DFT results

compound & symmetry & functional & remark & mixing enthalpy with respect to Amm2 In$_{3}$AlSb$_{4}$ and Amm2 In$_{3}$AlAs$_{4}$ [meV/atom] \\
\hline
ordered In$_{0.75}$Al$_{0.25}$Sb$_{0.5}$As$_{0.5}$ & Amm2, No. 38 & LAK & doubtful: it includes the strain energy of another functional's geometry & 34.31 \\
In3AlSb3As & Pm & r²SCAN & - & 20.89 \\